First-principles data

G0W0 from r2SCAN gives rock salt LiCl in Fm-3m, no. 225 (structure relaxed at the r²SCAN level) a theoretical smallest direct gap of 9.55 eV. In experiments on it, the band gap is 9.5 eV (approximate, exciton absorption not clearly separated, optical absorption).

B3LYP predicts that skutterudite CoAs3 has a G (polycrystalline average) of 90.9 GPa, an isotropic modulus of elasticity E of 211 GPa, an isotropic Poisson's ratio of 0.162, a single-crystal elastic constant C11 of 241 GPa, a single-crystal elastic constant C12 of 35.9 GPa and a single-crystal elastic constant C13 of 35.9 GPa.